Calculated properties

Within DFT (r2SCAN), CsKNaLuF6 (I-4, no. 82) (remark: doubtful: the cell and its end members may not have kept one structure) is found to have an alloy formation enthalpy from the I4/m parent compounds K2NaLuF6 and Cs2NaLuF6 of 11.35 meV atom⁻¹.